Calculated properties

r2SCAN+rVV10 on rev-vdW-DF2 geometries predicts that an ordered monolayer of the thiol C18H38S (R-SH → RS* + H*, R = octadecyl, H* on a surface anion) on bare tetragonal SrTiO3(001), TiO2-ended (packing density 3.3 molecules/nm², 1 per supercell) (remark: this kind of calculation missed its lab check; such changes were mostly too negative) has a change in work function on coating (the step in the vacuum level, with no band bending) of 0.32 eV.

rev-vdW-DF2 gives the reaction RhCl(CO)2* → RhCl(CO)* + CO* on Al/Rh-terminated RhAl(110) precovered with 3.0 CH3CH(CH2)CH3 per nm² (1.01 nm² cell) a Rh-C distance in the transition state (breaking bond) of 2.35 Å, a magnitude of the transition state's imaginary frequency (rigid slab) of 88 cm-1, a net Bader charge on the adsorbate in the transition state of -1.41 e and a zero-point correction to the forward barrier of -0.03 eV.

DFT-r2SCAN predicts that Cl migration by the vacancy mechanism in wurtzite BeO (P63mc) (path: the lowest for long-range travel within one plane, on O's site, paired with a vacancy of O, charge +1) (remark: a rival form or path lies close; not checked against measurements) has a lowest principal value of the saddle's elastic dipole less the ground state's orientation average (positive if it expands the crystal) of 1.3 eV, a middle principal value of the saddle's elastic dipole less the ground state's orientation average (positive if it expands the crystal) of 4.9 eV and a highest principal value of the saddle's elastic dipole less the ground state's orientation average (positive if it expands the crystal) of 13.8 eV.

r2SCAN+rVV10 + harmonic transition-state theory on rescaled rev-vdW-DF2 geometries and vibrations predicts that O diffusion into the Al/Ru-terminated RuAl(110) surface (most weakly bound atom of a 10.5 atoms/nm² O adlayer (8 per cell), the rest remaining adsorbed, from its most stable subsurface site within 2.15 Å of the surface to its most stable site at a depth of 2.15–4.3 Å) (remark: not checked against measurements; the slab may have a lower magnetic state) has a log10 of the rate constant in s⁻¹ (200 °C) of -9.7, a log10 of the rate constant in s⁻¹ (300 °C) of -5.7 and a log10 of the rate constant in s⁻¹ (400 °C) of -3.0.